Simulation summary

| Crystal | Space group | Case | Functional | Quadrupole coupling eQVzz/h of ⁹¹Zr [MHz] | Net spin on the atom (in its Voronoi cell) [electrons] |
|---|---|---|---|---|---|
| monoclinic ZrO₂ | P2₁/c, no. 14 | F-H pair (Fᵢ–Hᵢ), charge +1, spin 1/2, about C1 symmetry, nucleus: Zr with 7 O at 2.06 to 2.33 Å and 1 F at 2.25 Å, 2.23 Å from the atom with the most spin | r2SCAN on HSE06 geometries | 26.3 | -0.003 |